Compound & Space group & Theory & Conduction-band effective mass [mₑ] \\
\hline
BeIn2SiN4 & I-42m & HSE06 & 0.24 \\
Au8SiGeO8 & P-4 & WC & 0.81 \\
NaLi2LaP2 & P-3m1 & r2SCAN+SOC & 0.48 \\
B$_7$N$_4$P$_3$ & Cm, monoclinic & r2SCAN+D3(BJ) & 0.45 \\